{"compound": "α-quartz SiO2", "space_group": "P3221", "system": "Sn on Si's site next to interstitial K, charge +1", "method": "r²SCAN", "Bader charge of O (one atom 1.6 Å from the defect's centre) [e]": -1.45, "Bader charge of O (one atom 1.8 Å from the defect's centre) [e]": -1.45, "Bader charge of O (one atom 2.3 Å from the defect's centre) [e]": -1.42, "Bader charge of Si (one atom 2.7 Å from the defect's centre) [e]": 3.22, "Bader charge of O (mean over 3 atoms 3.1 Å from the defect's centre) [e]": -1.62, "Bader charge of O (one atom 3.4 Å from the defect's centre) [e]": -1.61}
{"compound": "β-gallia", "space_group": "#12", "system": "Ca–Ga defect pair (Ca_Ga–Ga_i), charge +2, on the Ga site with 4 O at 1.84 to 1.87 Å and the Ga site with 6 O at 1.94 to 2.07 Å, atom: O with 4 Ga at 1.88 to 2.22 Å and 1 Ca at 2.59 Å, 1.8 Å from the defect", "method": "r²SCAN", "Bader charge of O (ground state) [e]": -1.32, "change in the Bader charge of O (from the perfect crystal) [e]": -0.01}
{"compound": "m-hafnium dioxide", "system": "C–La defect pair (C_O–La_Hf), charge +3, on the O site with 3 Hf at 2.04 to 2.14 Å", "method": "r²SCAN", "Bader charge of O (one atom 4.6 Å from the defect's centre) [e]": -1.31}